DFT results

Q: What does HSE06 + spin-orbit coupling give for In₀.₆₈₇₅Al₀.₃₁₂₅As₀.₂₅P₀.₇₅/InGaP (In content 93.75%), (001) orientation, at the in-plane lattice constant of InP?
A: The electron barrier from In₀.₆₈₇₅Al₀.₃₁₂₅As₀.₂₅P₀.₇₅ into In₀.₉₃₇₅Ga₀.₀₆₂₅P is -0.300 eV, the hole barrier from In₀.₆₈₇₅Al₀.₃₁₂₅As₀.₂₅P₀.₇₅ into In₀.₉₃₇₅Ga₀.₀₆₂₅P is 0.022 eV, the calculated band gap of In₀.₆₈₇₅Al₀.₃₁₂₅As₀.₂₅P₀.₇₅ is 1.644 eV and the calculated band gap of In₀.₉₃₇₅Ga₀.₀₆₂₅P is 1.365 eV.